First-principles data

## C14H24CuN2O10S4 in P-1, triclinic
r²SCAN+rVV10 results
hydrostatic pressure coefficient of the energy gap: -9.7 meV/GPa
theoretical band-gap deformation potential dE_g/d ln V: 0.15 eV
theoretical slope of the minimum direct gap vs. ln(V/V0): 0.10 eV
modulus of hydrostatic compression: 15.7 GPa

## K2YbCdAs2 in P-4m2, tetragonal
r²SCAN+rVV10 results
hydrostatic pressure coefficient of the energy gap: 34.9 meV/GPa
theoretical band-gap deformation potential dE_g/d ln V: -1.06 eV
theoretical slope of the minimum direct gap vs. ln(V/V0): -1.15 eV
modulus of hydrostatic compression: 30.2 GPa